First-principles data

When the (11-20) WSiC2 surface [P3m1] (9.3 Å thick) is calculated with DFT (r2SCAN) (remark: doubtful: it includes the strain energy of another functional's geometry), the surface energy is 2.2 J/m2.

We ran CHGNet 0.3.0 (machine-learned potential) on the (0001) hexagonal CrSi2 surface (8.4 Å thick) and found that its surface energy is 0.5 J/m2.

When the (010) SnNi surface [Pnma] (9.5 Å thick) is calculated with r²SCAN+rVV10, the surface energy is 1.6 J/m2.

When the (10-10) BiIn2Te3 surface [P-3m1] (11.5 Å thick) is calculated with MACE-MPA-0 (machine-learned potential), the surface energy is 0.2 J/m2.

We ran EAM (force field) on the (010) Mo3W2Ta surface [Cmm2] (6.7 Å thick) and found that its surface energy is 2.3 J/m2.

We ran DFT (PBEsol) on the (11-20) Hg surface [P6/mmm] (8.4 Å thick) (remark: doubtful: it includes the strain energy of another functional's geometry) and found that its surface energy is 0.4 J/m2.

We ran DFT (PBEsol) on the (11-20) LaGdO3 surface [P3m1] (7.6 Å thick) and found that its surface energy is 1.1 J/m2.

When the (110) surface of antifluorite Na2Se [Fm-3m] (14.5 Å film) is calculated with DFT (PBE), the surface energy is 0.3 J/m2.

We ran DFT (r2SCAN) on the (100) Cu2As surface [P4/nmm] (9.4 Å thick) and found that its surface energy is 0.9 J/m2.

We ran DFT (PBE) on the (001) Pt8Ti surface [I4/mmm] (7.9 Å thick) and found that its surface energy is 2.1 J/m2.

We ran DFT (PBE) on the (110) surface of GeSiO4 [C2221] (10.2 Å film) and found that its surface energy is 1.0 J/m2.

We ran DFT (LDA) on the (010) NiPdSi2 surface [Pmc21] (17.8 Å thick) (remark: doubtful: it includes the strain energy of another functional's geometry) and found that its surface energy is 2.2 J/m2.

We ran RPBE on the (100) surface of Ta2Se [P4/nmm] (5.0 Å film) (remark: doubtful: it includes the strain energy of another functional's geometry) and found that its surface energy is 1.7 J/m2.

When the (0001) Co2Mn surface [P-3m1] (11.9 Å thick) is calculated with PET-OMat-S (machine-learned potential), the surface energy is 2.2 J/m2.

We ran DFT (PBEsol) on the (010) surface of ZrTiSi2 [Pmn21] (6.7 Å film) and found that its surface energy is 2.6 J/m2.

We ran PET-OMAD-S+D3(BJ) (machine-learned potential) on the (110) zinc-blende InSb surface (9.3 Å thick) and found that its surface energy is 0.6 J/m2.

When the (0001) surface of PaPt3 [P63/mmc] (7.5 Å film) is calculated with r²SCAN+SOC (remark: doubtful: it includes the strain energy of another functional's geometry), the surface energy is 1.5 J/m2.

We ran DFT (LDA) on the (010) surface of AlBN2 [Cm] (8.1 Å film) (remark: doubtful: it includes the strain energy of another functional's geometry) and found that its surface energy is 1.9 J/m2.

We ran DFT (LDA) on the (001) B20 CoSi surface (4.4 Å thick) (remark: doubtful: it includes the strain energy of another functional's geometry) and found that its surface energy is 2.3 J/m2.

When the (001) B20 FeSi surface (11.1 Å thick) is calculated with DFT (PBEsol) (remark: doubtful), the surface energy is 2.7 J/m2.

We ran DFT (LDA) on the (100) OsS2 surface [Pnnm] (4.5 Å thick) (remark: doubtful: it includes the strain energy of another functional's geometry) and found that its surface energy is 2.6 J/m2.

When the (010) MnP-type PdSi surface (3.5 Å thick) is calculated with PET-OMat-S (machine-learned potential), the surface energy is 1.2 J/m2.

When the (010) orthorhombic NiGe surface (6.9 Å thick) is calculated with DFT (PBEsol), the surface energy is 1.7 J/m2.

We ran PET-MAD-S 1.6 (machine-learned potential) on the (100) epsilon-SnAg3 surface [Pmmn] (9.5 Å thick) and found that its surface energy is 0.7 J/m2.

We ran DFT (PBEsol) on the (100) VTaO5 surface [Pmn21] (3.8 Å thick) (remark: doubtful: it includes the strain energy of another functional's geometry) and found that its surface energy is 0.6 J/m2.

When the (001) GeO2 surface [P43212] (7.3 Å thick) is calculated with DFT (PBE), the surface energy is 1.4 J/m2.

We ran DFT (PBEsol) on the (11-20) surface of BiP [R3m] (8.1 Å film) and found that its surface energy is 0.5 J/m2.

We ran DFT (LDA) on the (110) AlAgTe2 surface [I-42d] (11.0 Å thick) and found that its surface energy is 0.4 J/m2.

We ran PET-OMat-S (machine-learned potential) on the (10-10) Al2S3 surface [R-3c] (5.2 Å thick) and found that its surface energy is 0.1 J/m2.

When the (001) Al4CoLa surface [Pmma] (6.9 Å thick) is calculated with DFT (LDA) (remark: doubtful: it includes the strain energy of another functional's geometry), the surface energy is 1.4 J/m2.

We ran PET-OMat-S (machine-learned potential) on the (10-10) surface of TiNbRu4Al2 [R-3m] (6.3 Å film) and found that its surface energy is 2.7 J/m2.

We ran optB88-vdW on the (11-20) surface of Al5P3Sb2 [R3m] (6.1 Å film) (remark: doubtful: it includes the strain energy of another functional's geometry) and found that its surface energy is 0.8 J/m2.